Simulation summary

Formula  Method  Remark  Binding energy at the most stable site, relative to the free atom (positive = bound) [eV]  Energy relative to bulk Hf at its deepest site [eV]
one hafnium atom on an unsupported, defect-free monolayer of 1T-TiS<sub>2</sub>  r2SCAN+rVV10  this method missed its lab check; a lower state that displaces an atom of the sheet isn't counted  6.90  -0.21